{"compound": "CaZnGe", "space_group": "#187", "system": "(10-10) surface plane, 3 Ca termination above ZnGe2 and, on the other side, Zn2Ge termination above ZnGe2", "method": "r²SCAN", "γ_avg [J m-2]": 1.21, "azimuthally averaged mean surface stress (tensile > 0) [N/m]": 1.4}
{"compound": "Ni2MnIn", "space_group": "#225", "system": "(111) surface plane, half a layer of Ni termination above Mn and, on the other side, half a layer of Ni termination above In", "method": "r²SCAN", "γ_avg [J m-2]": 1.77, "azimuthally averaged mean surface stress (tensile > 0) [N/m]": 2.2}
{"compound": "TaW3", "space_group": "#71", "system": "(101) surface plane, W termination above W and Ta and, on the other side, W termination above Ta", "method": "r²SCAN", "γ_avg [J m-2]": 3.95, "azimuthally averaged mean surface stress (tensile > 0) [N/m]": 3.8}
{"compound": "CrFe3Al2", "space_group": "Cmmm", "system": "(010) surface, ending in Fe2Al2 over CrFe2Al and, on the other side, ending in CrFe2Al over CrFe2Al", "method": "r²SCAN", "γ_avg [J m-2]": 1.98, "azimuthally averaged mean surface stress (tensile > 0) [N/m]": 1.2}